According to r2SCAN+rVV10, the band of the Si-O stretch of OH bonded to Hf and Si (one mode per cell) at the reacting site after the step Hf-O-H* + InMe3 → Hf-O-InMe2* + CH4 (earlier: HfCl4 binds at O-H and loses Cl as HCl, then H2O replaces the grafted group's Cl with OH, releasing HCl (three times)) on α-cristobalite SiO2(101) with a single-silanol density of 4.9 nm⁻² (1.6 nm² cell) (remark: not checked against measurements; the product may have lower forms) has a surface-normal component of the infrared intensity per cell of 36 km/mol.